Simulation summary

Pd3 S1 [Cmcm], substitutional Sb impurity at the Pd site (10-fold site), x_Sb = 4.17% by PBEsol → density of states within about 0.4 eV of the Fermi energy 0.540 states/eV per atom
Co2 Ni1 [I4/mmm] by PET-OMat-S (machine-learned potential) (remark: without LO-TO splitting) → highest Γ-point phonon frequency 261 cm⁻¹